{"compound": "a 2-atom Au cluster on Si(111), with one CH3 on each top Si atom", "system": "lowest form found, unreacted with the surface", "method": "PBEsol", "remark": "the same calculation in r2SCAN+rVV10 missed its lab check; may include a change of the surface itself", "energy released per atom when isolated adatoms aggregate into the cluster (positive if exothermic) [eV]": 1.22, "energy required to detach a single atom from the cluster onto the bare surface as an isolated adatom [eV]": 2.44, "formation energy per atom with respect to bulk metal [eV]": 2.04, "average binding energy per atom of the supported cluster, free-atom reference (positive = bound) [eV]": 1.70}
{"compound": "Mo_6/m-HfO2(-111) (clean surface)", "system": "lowest-energy structure found, unreacted with the surface", "method": "PBEsol", "remark": "the same calculation in r2SCAN+rVV10 missed its lab check; rests on an intact structure that is metastable against reacting with the surface", "energy released per atom when isolated adatoms aggregate into the cluster (positive if exothermic) [eV]": 3.43, "energy required to detach a single atom from the cluster onto the bare surface as an isolated adatom [eV]": 4.42}
{"compound": "a 6-atom Au cluster on bare β-Si3N4(0001)", "system": "lowest form found, unreacted with the surface", "method": "PBEsol", "remark": "the same calculation in r2SCAN+rVV10 missed its lab check; the surface is metastable, as it has a lower form", "energy released per atom when isolated adatoms aggregate into the cluster (positive if exothermic) [eV]": 0.68, "energy required to detach a single atom from the cluster onto the bare surface as an isolated adatom [eV]": 0.71, "formation energy per atom with respect to bulk metal [eV]": 0.37, "average binding energy per atom of the supported cluster, free-atom reference (positive = bound) [eV]": 3.36, "dissociation energy into adsorbed 4-atom and 2-atom clusters [eV]": 0.21, "dissociation energy into adsorbed 3-atom and 3-atom clusters [eV]": 0.06}
{"compound": "platinum cluster containing 2 atoms, supported on molybdenum(110)", "system": "lowest-energy structure found, unreacted with the surface", "method": "r2SCAN+rVV10", "remark": "this method missed its lab check", "energy released per atom when isolated adatoms aggregate into the cluster (positive if exothermic) [eV]": 0.03, "energy required to detach a single atom from the cluster onto the bare surface as an isolated adatom [eV]": 0.07, "formation energy per atom with respect to bulk metal [eV]": -0.59, "average binding energy per atom of the supported cluster, free-atom reference (positive = bound) [eV]": 6.70}
{"compound": "a 5-atom Ta cluster on Ru(0001)", "system": "lowest form found, unreacted with the surface", "method": "PBEsol", "remark": "the same calculation in r2SCAN+rVV10 missed its lab check", "energy released per atom when isolated adatoms aggregate into the cluster (positive if exothermic) [eV]": -0.09, "energy required to detach a single atom from the cluster onto the bare surface as an isolated adatom [eV]": -0.02, "formation energy per atom with respect to bulk metal [eV]": 0.40, "average binding energy per atom of the supported cluster, free-atom reference (positive = bound) [eV]": 8.54, "dissociation energy into adsorbed 3-atom and 2-atom clusters [eV]": -0.02}
{"compound": "W_6/F-TiN(111) (full F layer on the next N sites)", "system": "lowest-energy structure found, unreacted with the surface", "method": "RPBE", "remark": "the same calculation in r2SCAN+rVV10 missed its lab check; a larger cell may hold a lower, longer shape; rests on an intact structure that is metastable against reacting with the surface; the heaped form may be barely stable, or a saddle; an idealized termination", "energy released per atom when isolated adatoms aggregate into the cluster (positive if exothermic) [eV]": 4.37, "energy required to detach a single atom from the cluster onto the bare surface as an isolated adatom [eV]": 5.79, "formation energy per atom with respect to bulk metal [eV]": 3.26, "average binding energy per atom of the supported cluster, free-atom reference (positive = bound) [eV]": 4.40, "dissociation energy into adsorbed 4-atom and 2-atom clusters [eV]": 7.43, "dissociation energy into adsorbed 3-atom and 3-atom clusters [eV]": 7.60}
{"compound": "a 4-atom In cluster on Al(111)", "system": "lowest form found, unreacted with the surface", "method": "r2SCAN+rVV10", "remark": "this method missed its lab check; a larger cell may hold a lower, longer shape", "energy released per atom when isolated adatoms aggregate into the cluster (positive if exothermic) [eV]": 0.22, "energy required to detach a single atom from the cluster onto the bare surface as an isolated adatom [eV]": 0.36, "average binding energy per atom of the supported cluster, free-atom reference (positive = bound) [eV]": 2.63, "dissociation energy into adsorbed 2-atom and 2-atom clusters [eV]": 0.48}
{"compound": "a 3-atom Ru cluster on hydroxylated α-Al2O3(0001), with 15.3 bridging OH per nm²", "system": "lowest form found, unreacted with the surface", "method": "rev-vdW-DF2", "remark": "the same calculation in r2SCAN+rVV10 missed its lab check; rests on an intact structure that is metastable against reacting with the surface", "energy released per atom when isolated adatoms aggregate into the cluster (positive if exothermic) [eV]": 2.31, "energy required to detach a single atom from the cluster onto the bare surface as an isolated adatom [eV]": 3.11}
{"compound": "nickel cluster containing 5 atoms, supported on titanium(0001)", "system": "lowest-energy structure found, unreacted with the surface", "method": "RPBE", "remark": "the same calculation in r2SCAN+rVV10 missed its lab check; the slab's magnetism may be an artefact; a cluster changed between flat and heaped in this method", "energy released per atom when isolated adatoms aggregate into the cluster (positive if exothermic) [eV]": 0.17, "energy required to detach a single atom from the cluster onto the bare surface as an isolated adatom [eV]": 0.25, "formation energy per atom with respect to bulk metal [eV]": -0.42, "average binding energy per atom of the supported cluster, free-atom reference (positive = bound) [eV]": 4.56, "dissociation energy into adsorbed 3-atom and 2-atom clusters [eV]": 0.37}
{"compound": "tin cluster containing 4 atoms, supported on copper(100)", "system": "lowest-energy structure found, unreacted with the surface", "method": "PBEsol", "remark": "the same calculation in r2SCAN+rVV10 missed its lab check", "energy released per atom when isolated adatoms aggregate into the cluster (positive if exothermic) [eV]": 0.17, "energy required to detach a single atom from the cluster onto the bare surface as an isolated adatom [eV]": 0.30, "dissociation energy into adsorbed 2-atom and 2-atom clusters [eV]": 0.40}
{"compound": "adsorbed copper cluster of 5 atoms on single-layer WSe2", "system": "lowest-energy structure found, unreacted with the surface", "method": "rev-vdW-DF2", "remark": "the same calculation in r2SCAN+rVV10 missed its lab check", "energy released per atom when isolated adatoms aggregate into the cluster (positive if exothermic) [eV]": 1.06, "energy required to detach a single atom from the cluster onto the bare surface as an isolated adatom [eV]": 1.50, "formation energy per atom with respect to bulk metal [eV]": 1.53, "average binding energy per atom of the supported cluster, free-atom reference (positive = bound) [eV]": 2.07, "dissociation energy into adsorbed 3-atom and 2-atom clusters [eV]": 1.75}
{"compound": "Ta_6 on monolayer h-BN", "system": "lowest-energy structure found, unreacted with the surface", "method": "HSE06+D3(BJ)//r2SCAN+rVV10", "remark": "the same calculation in r2SCAN+rVV10 missed its lab check", "energy released per atom when isolated adatoms aggregate into the cluster (positive if exothermic) [eV]": 4.22, "average binding energy per atom of the supported cluster, free-atom reference (positive = bound) [eV]": 4.86, "dissociation energy into adsorbed 4-atom and 2-atom clusters [eV]": 6.54}